Simulation summary

GFN1-xTB (tight binding) gives B$_{2}$NP [Cm, no. 8] a hole mass (harmonic mean over directions) of 0.475 m_e, a shear modulus (Hill average) of 177.0 GPa, a Young's modulus (Hill average) of 421.4 GPa, a Poisson's ratio (Hill average) of 0.190 and a Vickers hardness (empirical estimate) of 26.73 GPa. GGA-PBE gives Ba3HfZr2O9 [Cmmm] (remark: doubtful) a hole mass (harmonic mean over directions) of 1.219 m_e. r²SCAN+D3(BJ) predicts that LiBiNF [R3m] has a hole mass (harmonic mean over directions) of 1.378 m_e. optB88-vdW gives Zn2InAl3O8 [Cm] (remark: doubtful) a hole mass (harmonic mean over directions) of 2.460 m_e. GGA-PBE gives α-silicon nitride [P31c, no. 159] a hole mass (harmonic mean over directions) of 1.377 m_e. optB88-vdW gives Br$_{7}$ITaY [P1, no. 1] (remark: doubtful) a hole mass (harmonic mean over directions) of 1.297 m_e. GGA-PBE predicts that Y2Sc3AlN6 [C2/m] (remark: doubtful: the gap is so narrow that the bands may be inverted) has a hole mass (harmonic mean over directions) of 0.395 m_e. PBEsol+D3 predicts that Al$_{6}$AsP$_{5}$ [P3m1, no. 156] (under 1 GPa pressure) has a hole mass (harmonic mean over directions) of 0.381 m_e.